## La2ZnPtO6 in R-3, (11-20)-oriented surface, film 5.7 angstroms in thickness
WC results
remark: doubtful: it includes the strain energy of another functional's geometry
specific surface energy: 1.41 J m-2

## Fe12B5Si in Immm, neutral V_Fe (3-fold site), 36 atoms/cell
hybrid DFT (HSE06) results
density of states within about 0.4 eV of the Fermi energy: 0.297 states/eV per atom
spin polarization near the Fermi level: -23.11 %
total spin magnetic moment of the cell: 61 μ_B
highest spin moment of any atom: 3.002 μ_B

## Li4Bi4Se3S in Cm
SOGGA results
mixing energy relative to LiBiS and LiBiSe in the P21/m structure: -2.190 meV/atom

## Ca2CoNiN2 in Pmmm, Os substituting for Co, 1 in 4
DFT (PBEsol) results
remark: doubtful
density of states within about 0.4 eV of the Fermi energy: 0.538 states/eV per atom
spin polarization near the Fermi level: -13.03 %
total spin magnetic moment of the cell: 0.316 μ_B
highest spin moment of any atom: 0.887 μ_B

## SrCrMn2F8 in Cmmm, (100) surface, 10.5 Å film
AM05 results
remark: not the ground state
highest spin moment of any atom: 4.689 μ_B

## LaCu3P2 in C2/m, (100)-oriented surface, film 19.8 angstroms in thickness
hybrid DFT (HSE06) results
theoretical VBM–CBM gap: 0.00 eV

## NdTe, (001) film, approximately 10 Å thick, with Mn on the outermost Nd sites
DFT (PBEsol) results
remark: doubtful
density of states within about 0.2 eV of the Fermi energy: 1.476 states/eV per atom
spin polarization near the Fermi level: 50.55 %

## V2W7 in P-3m1, (10-10)-oriented surface, film 15.2 angstroms in thickness
PET-MAD-S 1.6 (machine-learned potential) results
specific surface energy: 3.74 J m-2

## LiFeN in Pmn2_1
MACE-MPA-0 (machine-learned potential) results
mean atomic volume: 10.0 Å³/atom

## W5Mo7 in P2/m, neutral W-on-Mo antisite (site 4 of 4), 24-atom cell
hybrid DFT (HSE06) results
density of states within about 0.4 eV of the Fermi energy: 0.404 states/eV per atom

## In3Al3PAs5 in P1, N_P, 1 out of 4
DFT (PBEsol) results
theoretical widest gap in the density of states around EF: 0.278 eV
theoretical HOMO-LUMO gap: 0.278 eV

## SrBi2O4 in C2/m, Y_Bi (site 1 of 2), with 25% yttrium
MGGAC results
theoretical widest gap in the density of states around EF: 2.918 eV
theoretical HOMO-LUMO gap: 2.918 eV